Simulation summary

- amorphous InGaZnO4, O atom (neighbours Zn at 2.02 Å (which has 4 O), Zn at 2.04 Å (4 O), In at 2.06 Å (5 O), In at 2.16 Å (6 O)), defect-free, quenched sample 4, 1 eV broadening, energy scale calibrated to ZnO's measured peak: r2SCAN with a full core hole (remark: not checked against measurements; a learned potential made the glass) peak cross-section of the O K-edge absorption (1st of 3 peaks) 0.99 Mb, peak cross-section of the O K-edge absorption (2nd of 3 peaks) 0.82 Mb, peak cross-section of the O K-edge absorption (3rd of 3 peaks) 0.72 Mb